Calculated properties

* reaction Ti(N(CH3)2)3(Cp)* → Ti(cyclo[CCHCHCHCH])(N(CH3)2)3* + H* on Si/Ti-terminated C54-TiSi2(131) (axes a < b < c): rev-vdW-DF2 (remark: this method missed its lab check; the barrier may be too low, as DFT didn't follow the whole path) transition-state energy referenced to the vapor-phase reactant -1.92 eV
* Mo((CH3)3CN)2Cl2* → Mo(CH3C(CH2)(CH3)N)((CH3)3CN)Cl2* + H* on Mo(110) with 11.4 Si nm⁻² preadsorbed, 1.75 nm² surface supercell: optB88-vdW//rev-vdW-DF2 (remark: the same calculation in rev-vdW-DF2 missed its lab check on clean surfaces' barriers; the surface itself rearranges) transition-state energy referenced to the vapor-phase reactant -0.68 eV
* SiH2I2* → SiH2I* + I* on δ-Ni2Si(100) (axes b < a < c), Ni termination, 22.9 Ni per nm² precoverage, 1.05 nm² surface supercell: rev-vdW-DF2 (remark: this method missed its lab check on clean surfaces' barriers; the saddle is mainly another motion than the bond's breaking; further bonds break past the saddle) transition-state energy referenced to the vapor-phase reactant -1.55 eV
* reaction Ni(EtCp)2* → Ni(EtCp)* + (EtCp)* on Ni/Si-terminated NiSi(111) precovered with 3.9 I per nm², 1.54 nm² surface supercell: r2SCAN+rVV10//rev-vdW-DF2 (remark: the same calculation in rev-vdW-DF2 missed its lab check on clean surfaces' barriers; the barrier may be too high, as the path starts above the reactants' lowest state; any barrier to entering the layer is left out) transition-state energy referenced to the vapor-phase reactant -0.36 eV
* bond-breaking step (CH3)2NNH2* → CH3N(CH2)NH2* + hydrogen adatom on rhodium (111) with a preadsorbed PF3 density of 3.0 nm⁻², 1.01 nm² surface supercell: r2SCAN+rVV10//rev-vdW-DF2 (remark: the same calculation in rev-vdW-DF2 missed its lab check on clean surfaces' barriers; the barrier may be too high, as the path starts above the reactants' lowest state; the layer rearranges into a higher form than its reference, and a lower one may exist; any barrier to entering the layer is left out; the slab's lower magnetic state isn't used) transition-state energy referenced to the vapor-phase reactant -1.13 eV
* reaction Ru(C6H6)(tmm)* → Ru(cyclo[CCHCHCHCHCH])(tmm)* + H* on Ru(0001) precovered with 10.1 O per nm², 1.59 nm² cell, tmm: trimethylenemethane: r2SCAN+rVV10//rev-vdW-DF2 (remark: the same calculation in rev-vdW-DF2 missed its lab check on clean surfaces' barriers; any barrier to entering the layer is left out) transition-state energy referenced to the vapor-phase reactant -0.38 eV
* the reaction Co(EtCp)2* → Co(cyclo[C(CHCH3)CHCHCHCH])(EtCp)* + H* on Si-terminated CoSi2(111) precovered with 8.1 H per nm², 1.49 nm² cell: r2SCAN+rVV10//rev-vdW-DF2 (remark: the same calculation in rev-vdW-DF2 missed its lab check on clean surfaces' barriers; the layer has a lower arrangement that the search missed; any barrier to entering the layer is left out) transition-state energy referenced to the vapor-phase reactant -0.14 eV
* reaction Ir(C2H4)2(Cp)* → Ir(cyclo[CCHCHCHCH])(C2H4)2* + H* on Ir(211) precovered with 7.7 O per nm², 1.82 nm² surface supercell: RPBE//rev-vdW-DF2 (remark: any barrier to entering the layer is left out) transition-state energy referenced to the vapor-phase reactant 1.10 eV
* reaction Ru(EtCp)2* → Ru(cyclo[C(CHCH3)CHCHCHCH])(EtCp)* + H* on Al-terminated RuAl(100) precovered with 6.2 CH3 per nm², 1.61 nm² surface supercell: RPBE//rev-vdW-DF2 transition-state energy referenced to the vapor-phase reactant 2.96 eV
* the reaction SiH2Cl2* → SiHCl2* + H* on Si-terminated Mo3Si(110) precovered with 8.9 Cl per nm², 1.35 nm² cell: optB88-vdW//rev-vdW-DF2 (remark: the same calculation in rev-vdW-DF2 missed its lab check on clean surfaces' barriers; the barrier may be too low, as DFT didn't follow the whole path) transition-state energy referenced to the vapor-phase reactant 1.69 eV
* transfer of one chlorine atom from Al(CH3)2Cl* to the surface, leaving Al(CH3)2*, on CoAl(110) (Al/Co-terminated, 3.3 preadsorbed PF3/nm²), 0.91 nm² surface supercell: r2SCAN+rVV10//rev-vdW-DF2 (remark: the same calculation in rev-vdW-DF2 missed its lab check on clean surfaces' barriers; the energy of spin polarization is rev-vdW-DF2's; the saddle is mainly another motion than the bond's breaking; the slab's lower magnetic state isn't used) transition-state energy referenced to the vapor-phase reactant -1.38 eV
* *SiCl2I2 → *SiCl2I + *I on the Si/Ti-terminated Ti5Si3(0001) facet: rev-vdW-DF2 (remark: this method missed its lab check; the program warned about an electronic state; it probably has a faster way to split; a reactant or product has no intact minimum) transition-state energy referenced to the vapor-phase reactant -2.91 eV
* the reaction SiH4* → SiH3* + H* on Si-terminated TaSi2(10-12) precovered with 9.2 Cl per nm², 1.53 nm² cell: rev-vdW-DF2 (remark: this method missed its lab check on clean surfaces' barriers; the layer has a lower arrangement that the search missed; the surface itself rearranges; the layer rearranges into a higher form than its reference, and a lower one may exist; may include a further rebuilding of the surface; the layer is metastable) transition-state energy referenced to the vapor-phase reactant 0.75 eV
* dissociation of adsorbed SiBr3CH3 to adsorbed SiBr3 and CH3 on Sc/Si-terminated ScSi(010) (c < a < b setting): r2SCAN+rVV10//rev-vdW-DF2 (remark: the same calculation in rev-vdW-DF2 missed its lab check; it probably has a faster way to split; only an estimate, as no saddle converged; a reactant or product has no intact minimum) transition-state energy referenced to the vapor-phase reactant -1.38 eV
* the reaction SiH3Cl* → SiH3* + Cl* on Si-terminated tetragonal WSi2(112) precovered with 8.0 Cl per nm², 1.24 nm² cell: RPBE//rev-vdW-DF2 (remark: the layer has a lower arrangement that the search missed; the surface itself rearranges; may include a further rebuilding of the surface) transition-state energy referenced to the vapor-phase reactant 3.51 eV, ETS(covered) − ETS(clean), both relative to the gas phase 2.91 eV
* the reaction Si2H6* → SiH3SiH2* + H* on Si-terminated PtSi(011) (axes b < a < c) precovered with 5.1 F per nm², 1.58 nm² cell: RPBE//rev-vdW-DF2 (remark: any barrier to entering the layer is left out) transition-state energy referenced to the vapor-phase reactant 0.94 eV
* HCl* dissociation to Cl* + H* on Cl-precovered (11.4 nm⁻²) Al-terminated Al3Ti(110), 1.4 nm² surface supercell: rev-vdW-DF2 (remark: this method missed its lab check on clean surfaces' barriers; the layer has a lower arrangement that the search missed; the surface itself rearranges; counts from the reactant's rearranged layer; the top may be too high, as its layer is in a higher form than the reactant's; may include a further rebuilding of the surface) transition-state energy referenced to the vapor-phase reactant 0.24 eV, ETS(covered) − ETS(clean), both relative to the gas phase 0.33 eV
* Al(CH3)2Cl* ⟶ Al(CH3)Cl* + CH3* on Al/Sc-terminated Al3Sc(111) with an Br areal density of 7.7 atoms per nm², 1.16 nm² surface supercell: RPBE//rev-vdW-DF2 transition-state energy referenced to the vapor-phase reactant 3.12 eV
* reaction SiH3CH3* → SiH2CH3* + H* on Si-terminated NbSi2(10-12) precovered with 7.8 CH3 per nm², 1.53 nm² surface supercell: RPBE//rev-vdW-DF2 (remark: the barrier may be far too high, as the path may not begin at the reactant's lowest pose; the surface itself rearranges; the layer rearranges into a higher form than its reference, and a lower one may exist; may include a further rebuilding of the surface; any barrier to entering the layer is left out) transition-state energy referenced to the vapor-phase reactant 1.27 eV
* dissociation of SiI3OCH3* into SiI2OCH3* and I* on the Si-terminated HfSi(210) surface (lattice parameters b < c < a): rev-vdW-DF2 (remark: this method missed its lab check; it probably has a faster way to split) transition-state energy referenced to the vapor-phase reactant -2.59 eV
* reaction AlH2(EtCp)* → AlH(EtCp)* + H* on Al-terminated NiAl(100): RPBE//rev-vdW-DF2 transition-state energy referenced to the vapor-phase reactant -1.16 eV
* the reaction RhCl(CO)2* → Rh(CO)2* + Cl* on Si-terminated MnP-type RhSi(011) (axes b < a < c) precovered with 12.6 Si per nm², 1.58 nm² cell: r2SCAN+rVV10//rev-vdW-DF2 (remark: the same calculation in rev-vdW-DF2 missed its lab check on clean surfaces' barriers; the saddle has no imaginary mode on a rigid slab; the search may have missed a lower arrangement of the layer; the saddle is mainly another motion than the bond's breaking) transition-state energy referenced to the vapor-phase reactant -3.11 eV, ETS(covered) − ETS(clean), both relative to the gas phase 0.51 eV
* dissociation of adsorbed MoCl4 into adsorbed MoCl3 and Cl on I-covered, Si-terminated tetragonal MoSi2(112) (5.6 I nm⁻²), 1.24 nm² surface supercell: optB88-vdW//rev-vdW-DF2 (remark: the same calculation in rev-vdW-DF2 missed its lab check on clean surfaces' barriers; the barrier may be too high, as the path starts above the reactants' lowest state; the saddle has no imaginary mode on a rigid slab; the surface itself rearranges; the layer rearranges into a higher form than its reference, and a lower one may exist; the search may have missed a lower arrangement of the layer) transition-state energy referenced to the vapor-phase reactant 0.22 eV, ETS(covered) − ETS(clean), both relative to the gas phase 2.87 eV
* Ta(CH3)3Cl2* dissociation into Ta(CH3)3Cl* and Cl* on Al-terminated Al3Ta(110) with 17.9 preadsorbed Ta atoms per nm², 1.4 nm² surface supercell: r2SCAN+rVV10//rev-vdW-DF2 (remark: the same calculation in rev-vdW-DF2 missed its lab check on clean surfaces' barriers) transition-state energy referenced to the vapor-phase reactant -6.05 eV